Simulation summary

HSE06//r2SCAN+rVV10 gives the reaction H(surface) + 1/2 F2(g) → F(surface) + 1/2 H2(g) on (2×1)-reconstructed Si(100) with one H on every dimer atom after H→F exchange of 0.8 per nm² (1.18 nm² surface cell) (remark: r2SCAN+rVV10 missed its lab check on metals) a mean differential reaction energy over the range from zero to this coverage of -3.74 eV.

LAK on r2SCAN geometries predicts that GaAs (F-43m) with Sn on 1.56% of the Ga sites (3.4×10²⁰ cm⁻³) (periodic array of neutral dopants, at the undoped r2SCAN lattice, no spin-orbit coupling) (remark: not checked against measurements; the sampled k-points may miss some valleys) has a Fermi level relative to the conduction band minimum of the undoped host at the same electron concentration with a jellium background of 0.479 eV.